Compound  Symmetry  System  Theory  Remark  top zone-centre optical mode [1/cm]
V-Fe compound V2Fe  P-3m1, #164  at 7.5 GPa  DFT-r2SCAN  without LO-TO splitting  334
ZrSnO4  I-4m2  -  DFT-r2SCAN  without LO-TO splitting  708
Li3PS4  I-42m, #121  -  r²SCAN+D3(BJ)  without LO-TO splitting  541
tantalum niobium cobalt silicide TaNbCo2Si2  P-4m2, #115  ε_biax = -1.5% in the (001) plane  DFT-PBEsol  without LO-TO splitting  377
magnesium cadmium mercury telluride MgCd2Hg2Te5  R3m, #160  ε_biax = +1% in the (0001) plane  DFT-r2SCAN  without LO-TO splitting  254
YGe3  Cmcm  -  DFT-PBEsol  without LO-TO splitting  252
scandium aluminum phosphide Sc2AlP  Cmcm, #63  -  DFT-r2SCAN  without LO-TO splitting  421
Ta-Nb-Mo compound TaNb3Mo4  Pmmm, #47  +1.6% strain applied along the [010] axis  PET-OMat-S (machine-learned potential)  without LO-TO splitting  247